[MACE-MPA-0 (machine-learned potential)] Sn2FeTaO6 (space group Fm-3m) (remark: not the ground state): volume = 13.1 Å³/atom
[HSE06@PBE] HfSSe (space group P3m1): calculated band gap = 1.36 eV
[PBEsol] SrCu2O3 (space group Cmmm), (100) facet, 7.8 Å thick: surface energy = 0.90 J/m2
[PBEsol] θ-CuGa2 (space group P4/mmm): lattice constant a = 2.814 Å, lattice constant c = 5.772 Å; vs experiment: a = 2.83, c = 5.84 Å (tetragonal, 3-atom cell)